formula	symmetry	case	theory	result
BaMo0.5W0.5O4	I41/a	substitutionally disordered alloy	r2SCAN	mixing enthalpy 0.1 meV/atom; interaction parameter of mixing Ω_mix 0.002 eV per shared site; crystal density 5.62 g/cm^3; relative excess volume V^E/V_Vegard 0.0 %
Cd0.486Mg0.514Se	F-43m	random alloy	r2SCAN+rVV10	mixing enthalpy 1.7 meV/atom; interaction parameter of mixing Ω_mix 0.014 eV per shared site; crystal density 4.47 g/cm^3; relative excess volume V^E/V_Vegard -0.1 %
Mn0.5Fe0.5CoP	Pnma	random alloy	r2SCAN	mixing enthalpy 1.7 meV/atom; interaction parameter of mixing Ω_mix 0.020 eV per shared site; spin magnetisation per atom 0.90 μB per atom; crystal density 7.27 g/cm^3; relative excess volume V^E/V_Vegard 0.4 %
Y5Ge1.5Sn1.5	P63/mcm	substitutionally disordered alloy	r2SCAN	mixing enthalpy 16.0 meV/atom; interaction parameter of mixing Ω_mix 0.171 eV per shared site; spin magnetisation per atom 0.05 μB per atom; crystal density 5.64 g/cm^3; relative excess volume V^E/V_Vegard 0.2 %
CuAlS1.5Se0.5	I-42d	substitutionally disordered alloy	r2SCAN	mixing enthalpy 6.3 meV/atom; interaction parameter of mixing Ω_mix 0.067 eV per shared site; crystal density 3.87 g/cm^3; relative excess volume V^E/V_Vegard -0.1 %
Hg0.633V0.367Se	F-43m	substitutionally disordered alloy	r2SCAN+rVV10	mixing enthalpy 14.1 meV/atom; interaction parameter of mixing Ω_mix 0.122 eV per shared site; spin magnetisation per atom 0.53 μB per atom; crystal density 6.90 g/cm^3; relative excess volume V^E/V_Vegard 0.3 %
ZnO0.979Te0.021	P63mc	substitutionally disordered alloy	r2SCAN	mixing enthalpy 26.0 meV/atom; interaction parameter of mixing Ω_mix 2.544 eV per shared site; crystal density 5.77 g/cm^3; relative excess volume V^E/V_Vegard -0.2 %
Ga0.756Al0.244Sb	F-43m	substitutionally disordered alloy	r2SCAN+rVV10	mixing enthalpy 2.7 meV/atom; interaction parameter of mixing Ω_mix 0.029 eV per shared site; crystal density 5.25 g/cm^3; relative excess volume V^E/V_Vegard 0.1 %